Calculated properties

HSE06 gives AgIr(SO4)2 (C2/m, No. 12) a formation energy per atom of -1.06 eV atom⁻¹. r2SCAN+rVV10 predicts that Mg4W3Mo2N10H2 (P63/mmc, No. 194) has a formation energy per atom of -1.00 eV atom⁻¹. r2SCAN+U+rVV10 gives LuCu2O4 (I41/a) a formation energy per atom of -1.93 eV atom⁻¹. r2SCAN predicts that Sc4SnS3 (Pnnm) has a formation energy per atom of -1.65 eV atom⁻¹.